Calculated properties

With rev-vdW-DF2, we obtain for the reaction SiH(CH3)3* → Si(CH3)3* + H* on Ru(0001) precovered with 11.8 F per nm² (1.02 nm² cell) (remark: this method missed its lab check on clean surfaces' barriers; the barrier may be too high, as the path starts above the reactants' lowest state; any barrier to entering the layer is left out) an ETS relative to the gas-phase reactant of 0.19 eV.
Calculations on an ordered monolayer of the thiol C10H5F17S (R-SH → RS* + ½ H2, R = 1H,1H,2H,2H-perfluorodecyl) on unfunctionalized ZrN(100) with rev-vdW-DF2 (remark: not checked against measurements; a small difference, which magnifies errors) yield a ΔE_rxn per additional molecule for a coverage change from 2.73 to 3.18 nm⁻² (exothermic if negative) of -1.5 eV and a ΔE_rxn per additional molecule for a coverage change from 3.18 to 3.82 nm⁻² (exothermic if negative) of -2.2 eV.
With RPBE//rev-vdW-DF2, we obtain for SiHCl₃(ads) → SiHCl₂(ads) + Cl(ads) on tetragonal WSi₂(112) (Si termination, Si precoverage 14.5 nm⁻²) (surface cell area 1.24 nm²) (remark: the surface itself rearranges; an adsorbed state may be short-lived; the search may have missed a lower arrangement of the layer; the saddle is mainly another motion than the bond's breaking) a reverse activation barrier from the separately adsorbed products of 1.84 eV.
Calculations on an ordered monolayer of the thiol C18H38S (R-SH → RS* + ½ H2, R = octadecyl) on clean Co(0001) (molecular coverage 5.44 nm⁻², 2 per periodic cell) with optB88-vdW on rev-vdW-DF2 geometries (remark: this kind of calculation missed its lab check; such changes were mostly too negative; noisy by about 0.05 eV) yield a WF shift vs. uncoated substrate of -1.71 eV.
With r2SCAN+rVV10 on rev-vdW-DF2 geometries, we obtain for an ordered monolayer of the amine C18H39N (R-NH2 → RNH2*, R = octadecyl) on bare RuAl(110) (5.32 molecules per nm², 2 per cell) (remark: this kind of calculation missed its lab check; r2SCAN+rVV10's magnetism here may be an artefact; such changes were mostly too negative; its size may be too small, as electrons may leak into the layer) a WF shift vs. uncoated substrate of -3.29 eV.
With G₀W₀@r2SCAN + r2SCAN relaxation energies, we obtain for Se on the O site in argutite (germania) (remark: the host's gap may be too narrow; not converged with the cell's size; not checked against measurements) a (+/0) donor level above the valence band of 1.97 eV.
With rev-vdW-DF2, we obtain for AlCl₂* dissociating to AlCl* + Cl* on Al/Cu-terminated θ-CuAl₂(101) (remark: this method puts whole depositions too far uphill) a ΔE of reaction with adsorbates at infinite separation of -0.06 eV.
With r2SCAN, we obtain for interstitial hydrogen near the interfaces of SiO₂ with the two polar faces of Al₀.₂₅Ga₀.₇₅N (1.0 Å into amorphous SiO₂ from interface 1 (metal-polar Al₀.₂₅Ga₀.₇₅N(0001)/SiO₂), bonded to 1 O at charge +1 and to 1 Ga at charge -1) (remark: one site in one model; shallow levels aren't counted) a q(EF = E_VBM), Al₀.₂₅Ga₀.₇₅N of 1 e and an equilibrium charge state with EF at the conduction band edge of Al₀.₂₅Ga₀.₇₅N of -1 e.
With HSE06 on r2SCAN+rVV10 geometries, we obtain for wurtzite-type AlN with magnesium substituted on 8.33% and silicon on 8.33% of the cation sites ((0001) epitaxial film, biaxial strain of -1%, alloy modelled by one Al₄₀Mg₄Si₄N₄₈ SQS, spatially uniform P reversal passing through hexagonal BN-like layers) (remark: not checked against measurements) a ΔEsw (switching barrier) of 495.2 meV per formula unit.
Calculations on vacancy-mediated Na diffusion in RhAl (rhodium aluminide) (Pm3̄m) (Al-site substitutional–vacancy pair, vacancy also on the Al site) with optB86b-vdW on r2SCAN geometries (remark: not checked against measurements) yield a solute–vacancy binding enthalpy at 0 K (positive when the pair is bound) of -0.17 eV.
With TASK on r2SCAN geometries, we obtain for ZnTe (F-43m) with P replacing 1.56% of the Te atoms (2.8×10²⁰ cm⁻³) (ordered neutral dopants, r2SCAN+rVV10 lattice parameters of the pristine host, spin-orbit coupling neglected) (remark: the same calculation in HSE06 missed its lab check) a calculated band gap change of the undoped host at the same hole concentration in a jellium background of 0.000 eV, an optical bandgap increase of the undoped host with as many holes in a homogeneous neutralizing background of 0.199 eV, a hole optical effective mass (undoped host, same hole concentration, jellium background) of 0.508 mₑ and an unscreened Drude plasma frequency of the pure host with equivalent jellium-compensated hole doping of 0.869 eV.
Calculations on a shorted capacitor of polar (Pca21) ZrO2 (001) between O-ended IrO2(100) electrodes (8 cation planes thick, rutile IrO2 strained to fit the film, single domain, polarization counted from cubic fluorite, polarized from bottom to top, with one O moved from the film's outermost layer into the electrode at the top interface, one per 80 Å², neutral cell) with PBEsol with a finer k-mesh on r2SCAN+rVV10 geometries (remark: the same calculation in r2SCAN+rVV10 missed its lab check; an electrode reconstructed; the film didn't stay uniform, so its phase and any polarization are only the starting ones) yield a ΔE for O transfer (film → electrode) of 5.62 eV.
With r2SCAN, we obtain for Y on the Al site neighboring H in an interstitial position in wurtzite aluminum nitride (q = +1) (remark: such values missed their lab check, which had only other elements) an initial-state Al 2p core-level binding-energy shift relative to the perfect crystal, averaged over 3 atoms 2.1 Å from the defect center of 0.87 eV and an initial-state Al 2p core-level binding-energy shift relative to the perfect crystal, averaged over 3 atoms 3.8 Å from the defect center of 0.48 eV.
With HSE06, we obtain for Al on the Ga site neighboring a vacancy on the N sublattice in α-gallium(III) nitride (net spin moment: 1 μB for charge +2, 0 μB for charge +1) (remark: one charge is never the lowest (negative U); the pair isn't bound at some charges) a total mass-weighted distortion ΔQ (+2/+1) of 3.34 amu^½ Å and a max. atomic displacement, +2/+1 of 0.22 Å.
Calculations on an O atom (bonded to 4 In; 2.47 Å from the defect) at interstitial H (charge -1; as H on metal; nearest metals Ga at 1.6 Å, In at 2.8 Å, In at 3.1 Å, In at 3.3 Å and Ga at 3.3 Å) in amorphous InGaZnO_x (In/Ga/Zn molar ratio 4/1/1) with r2SCAN (remark: not checked against measurements; a learned potential made the glass; usually not the lowest form at this charge; without the cell's charged background, about 0.2 eV higher per unit of positive charge; with the core hole its sign may differ) yield an initial-state O 1s core-level shift (CLS) from the mean O binding energy in the defect-free film of -0.85 eV and an initial-state contribution to the O 1s binding energy shift, referenced to the same atom with no defect present of -0.06 eV.
With r2SCAN+rVV10, we obtain for a free-standing (111) film of 6 cation layers cut from monoclinic (P21/c) ZrO2 (bare, doped with 1 Sr for Zr and 1 O vacancy per 49 Å² cell, dopants in the middle layers) (remark: not checked against measurements; the k-mesh can miss a band edge) an ionization energy (IE) on the side with the higher vacuum energy of 7.09 eV, an IP (surface with the lower vacuum level) of 6.78 eV, a higher-vacuum-level-side electron affinity of 3.18 eV, an electron affinity of the surface with the lower vacuum level of 2.87 eV and a calculated Eg (counting any surface states) of 3.91 eV.